Task: estimate the r²SCAN result for Ba<sub>5</sub>Se<sub>4</sub>Te (space group No. 87).
Answer: cell volume per atom 38 Å3/atom

Q: What does GGA-PBEsol give for Ni<sub>5</sub>Ge (space group No. 12)?
A: The cell volume per atom is 11 Å3/atom.

Task: estimate the CHGNet 0.3.0 (machine-learned potential) result for In<sub>3</sub>Al<sub>2</sub>N<sub>2</sub>P<sub>3</sub> (space group No. 44) (remark: doubtful: it relaxed to a cell whose proportions differ from the given one's by over 8%).
Answer: cell volume per atom 19 Å3/atom

Q: What does r²SCAN give for Sc<sub>5</sub>As<sub>4</sub>Se (space group No. 71)?
A: The cell volume per atom is 20 Å3/atom.

Task: estimate the PET-MAD-S 1.6 (machine-learned potential) result for CsThS<sub>2</sub>F (space group No. 11).
Answer: cell volume per atom 32 Å3/atom

Q: What does r²SCAN give for LuBiO<sub>2</sub> (space group No. 166)?
A: The cell volume per atom is 18 Å3/atom.

Task: estimate the HSE06 result for IrBiS (space group No. 198).
Answer: cell volume per atom 19 Å3/atom

Task: estimate the MACE-MPA-0 (machine-learned potential) result for Ca<sub>2</sub>Hg<sub>2</sub>Zn<sub>3</sub>S<sub>7</sub> (space group No. 8).
Answer: cell volume per atom 25 Å3/atom

Task: estimate the r²SCAN result for Ca2Cu8SbAs3 (space group Amm2).
Answer: cell volume per atom 16 Å3/atom

Task: estimate the HSEsol result for Ni3Ag6InSb (space group Cm).
Answer: cell volume per atom 16 Å3/atom

Q: What does r²SCAN give for In<sub>6</sub>AlGa<sub>3</sub>P<sub>10</sub> (space group No. 6)?
A: The cell volume per atom is 24 Å3/atom.

Q: What does PET-OMAD-S (machine-learned potential) give for ZrAu<sub>4</sub> (space group No. 139)?
A: The cell volume per atom is 18 Å3/atom.

Q: What does r²SCAN+rVV10 give for Sn<sub>2</sub>PtSe<sub>6</sub> (space group No. 162)?
A: The cell volume per atom is 25 Å3/atom.

Task: estimate the HSE06 result for AgZnHgGaS<sub>2</sub>Se<sub>2</sub> (space group No. 8).
Answer: cell volume per atom 24 Å3/atom

Q: What does PET-OMat-S (machine-learned potential) give for WAs2 (space group Cmc21)?
A: The cell volume per atom is 17 Å3/atom.

Q: What does HSE06 give for CsScS<sub>2</sub> (space group No. 194)?
A: The cell volume per atom is 26 Å3/atom.

Task: estimate the HSE06 result for Fe<sub>4</sub>AsP<sub>3</sub>Se<sub>4</sub> (space group No. 1).
Answer: cell volume per atom 14 Å3/atom

Q: What does PET-MAD-S 1.6 (machine-learned potential) give for CsRb2Ag3Sb2 (space group R-3m)?
A: The cell volume per atom is 35 Å3/atom.

Task: estimate the PET-OMat-S (machine-learned potential) result for Cu2Sn2P3Sb (space group C2).
Answer: cell volume per atom 23 Å3/atom

Q: What does PET-OMat-S (machine-learned potential) give for V<sub>3</sub>NiPt (space group No. 63)?
A: The cell volume per atom is 13 Å3/atom.

Q: What does MACE-MPA-0 (machine-learned potential) give for LiGaPb<sub>2</sub>O<sub>6</sub> (space group No. 162)?
A: The cell volume per atom is 12 Å3/atom.

Q: What does r²SCAN give for Pb<sub>3</sub>PdO<sub>4</sub> (space group No. 139)?
A: The cell volume per atom is 16 Å3/atom.

Task: estimate the r²SCAN result for MgLuNO (space group No. 123).
Answer: cell volume per atom 12 Å3/atom

Task: estimate the r²SCAN+D3(BJ) result for PbZnTe<sub>2</sub> (space group No. 160).
Answer: cell volume per atom 35 Å3/atom